DFT results

crystal	system	functional	remark	energy as two hydroxyls less that as the whole molecule [eV]
single water molecule incorporated molecularly or as two hydroxyl groups in melt-quenched amorphous InGaZnO4 (3 K/ps)	at a site beside a void where it rests at charge 0 as two hydroxyls, with O bonded to Ga at 1.91 Å, Zn at 2.01 Å, Zn at 2.09 Å, and O bonded to Ga at 2.01 Å, In at 2.26 Å	DD-PBE0	a learned potential made the glass; not checked against measurements, and a related check on crystals missed; one site in one model	-1.19